Simulation summary

r2SCAN predicts that YFe2Be2 (space group I4/mmm) has a maximum on-site magnetic moment of 2.41 μ_B, a saturation magnetisation μ_0M_s of 0.64 T, an absolute spin polarisation at the Fermi level of 32 % and a FM stabilisation energy against the most favourable competing order of 19 meV per magnetic atom.
r2SCAN predicts that CrB-type ScGa has a maximum on-site magnetic moment of 0.10 μ_B, a saturation magnetisation μ_0M_s of 0.06 T, an absolute spin polarisation at the Fermi level of 24 % and a FM stabilisation energy against the most favourable competing order of 2 meV per magnetic atom.
r2SCAN gives MnIr (space group I4_1/amd) a maximum on-site magnetic moment of 3.51 μ_B, a saturation magnetisation μ_0M_s of 0.00 T, an absolute spin polarisation at the Fermi level of 0.0 % and a FM stabilisation energy against the most favourable competing order of -420 meV per magnetic atom.
r2SCAN+U predicts that CsMnO2 (space group I-4) has a maximum on-site magnetic moment of 3.45 μ_B, a saturation magnetisation μ_0M_s of 0.62 T, an absolute spin polarisation at the Fermi level of 100 % and a FM stabilisation energy against the most favourable competing order of 51.5 meV per magnetic atom.
r2SCAN+U predicts that Al3CrO6 (space group P-1) has a maximum on-site magnetic moment of 2.40 μ_B, a saturation magnetisation μ_0M_s of 0.00 T and a FM stabilisation energy against the most favourable competing order of -55 meV per magnetic atom.
r2SCAN gives Rb2Ni(PO4)(OH) (space group Cc) (remark: the magnetic order is undecided) a maximum on-site magnetic moment of 1.62 μ_B, a saturation magnetisation μ_0M_s of 0.15 T and a FM stabilisation energy against the most favourable competing order of 0.0 meV per magnetic atom.
r2SCAN predicts that K4Mn7As6 (space group C2) has a maximum on-site magnetic moment of 4.14 μ_B, a saturation magnetisation μ_0M_s of 0.15 T and a FM stabilisation energy against the most favourable competing order of -372 meV per magnetic atom.
r2SCAN gives HfRhIn (space group F-43m) a maximum on-site magnetic moment of 0.19 μ_B, a saturation magnetisation μ_0M_s of 0.13 T, an absolute spin polarisation at the Fermi level of 56 % and a FM stabilisation energy against the most favourable competing order of 15 meV per magnetic atom.
r2SCAN gives CaUF5 (space group P4/mmm) a maximum on-site magnetic moment of 2.61 μ_B, a saturation magnetisation μ_0M_s of 0.00 T and a FM stabilisation energy against the most favourable competing order of -12.7 meV per magnetic atom.
r2SCAN+U predicts that AcFeO2 (space group R-3m) has a maximum on-site magnetic moment of 2.92 μ_B, a saturation magnetisation μ_0M_s of 0.00 T and a FM stabilisation energy against the most favourable competing order of -211.4 meV per magnetic atom.
r2SCAN+U gives SrLaFe2O6 (space group Cm) (remark: the magnetic order is undecided) a maximum on-site magnetic moment of 3.76 μ_B, a saturation magnetisation μ_0M_s of 0.00 T and a FM stabilisation energy against the most favourable competing order of -3 meV per magnetic atom.
r2SCAN predicts that Na2RuTaO6 (space group R-3) has a maximum on-site magnetic moment of 1.40 μ_B and a saturation magnetisation μ_0M_s of 0.00 T.
r2SCAN+rVV10 predicts that Mn2PtAl2 (space group C2/m) has a maximum on-site magnetic moment of 3.35 μ_B, a saturation magnetisation μ_0M_s of 0.00 T, an absolute spin polarisation at the Fermi level of 0.0 % and a FM stabilisation energy against the most favourable competing order of -55 meV per magnetic atom.
r2SCAN+rVV10 predicts that MnAs2S4 (space group C2/c) has a maximum on-site magnetic moment of 4.08 μ_B, a saturation magnetisation μ_0M_s of 0.00 T and a FM stabilisation energy against the most favourable competing order of -146 meV per magnetic atom.
PBE predicts that USi2 (space group I4_1/amd) has a maximum on-site magnetic moment of 1.66 μ_B, a saturation magnetisation μ_0M_s of 0.00 T, an absolute spin polarisation at the Fermi level of 0.0 % and a FM stabilisation energy against the most favourable competing order of -79.1 meV per magnetic atom.
r2SCAN predicts that UHTe (space group P4/nmm) has a maximum on-site magnetic moment of 2.33 μ_B, a saturation magnetisation μ_0M_s of 0.56 T, an absolute spin polarisation at the Fermi level of 93 % and a FM stabilisation energy against the most favourable competing order of 5 meV per magnetic atom.